Simulation summary

Formula & Symmetry & Case & Theory & Remark & Total magnetic moment per atom [μB/atom] & experimental value \\
\hline
Ba & - & (0001)-oriented slab, approximately 14 Å thick, with Eu on the outermost Ba sites & PBEsol & - & 3.67 & - \\
monoclinic Ba$_2$CaFeSe$_6$ & C2/m, no. 12 & - & r2SCAN & - & 0.40 & - \\
tetragonal TiVZn$_4$ (110) surface & P4/mmm, no. 123 & 9.6 Å thick layer & PBEsol & doubtful & 0.16 & - \\
trigonal Fe$_7$Co$_2$ (10-10) surface & P-3m1, no. 164 & 3.4 Å thick layer & PBEsol & - & 2.50 & - \\
Nb & - & (001)-oriented slab, approximately 14 Å thick, with Ti on the outermost Nb sites & HSE06 & - & 0.68 & - \\
orthorhombic CoTeO$_3$ (001) surface & Pnma, no. 62 & 7.9 Å thick layer & PBEsol & not the ground state & 0.47 & - \\
MgY2CrB & P4/mmm & - & PBEsol & - & 0.44 & - \\
tetragonal NpRu$_2$Si$_2$ & I4/mmm, no. 139 & - & PBEsol & - & 0.68 & - \\
monoclinic TaMn$_2$Fe$_2$Cd & C2, no. 5 & - & r2SCAN & - & 1.16 & - \\
tetragonal Fe$_4$Zn$_3$ (001) surface & I4/mmm, no. 139 & 10.0 Å thick layer & HSE06 & - & 1.49 & - \\
L12 Fe$_3$Ge & - & - & LDA & - & 1.60 & saturation moment per atom = 1.65 μB (cubic L1_2 (ε1), 0 K) \\
CrCo2Ge & Fm-3m & (110) surface, 6.0 Å film & r2SCAN & - & 1.03 & - \\
rhombohedral CoCuAl$_3$ (11-20) surface & R3m, no. 160 & 5.5 Å thick layer & r2SCAN & - & 0.34 & - \\
tetragonal Fe$_5$CoNi$_4$ (110) surface & P4/mmm, no. 123 & 5.2 Å thick layer & PBEsol & - & 1.81 & - \\
SrEuAg₂Cu₂Ge₄ & C222, no. 21 & - & PBEsol & - & 0.67 & - \\
trigonal Mg$_2$VI$_6$ & P-31m, no. 162 & - & HSE12 & - & 0.33 & - \\